PET-OMat-S+D3(BJ) (machine-learned potential) run on W2TiS5Te [Cm], +0.5% (001) biaxial strain finished: volume = 19 Å³ per atom